Task: estimate the r2SCAN meta-GGA result for the recoil ejection of N from the surface of clean GaN(10-10) (kick 50° from the outward normal at a random open azimuth to the N atom, which has 3 N-Ga bonds to the surface and is outermost, 0.99 nm² cell at 0 K).
Answer: mean length of its N-Ga bonds to the surface (before the kick) 1.86 Å, q_Bader of the kicked N (before the kick) -1.52 e and average Bader charge on the bonded Ga neighbours prior to recoil 1.58 e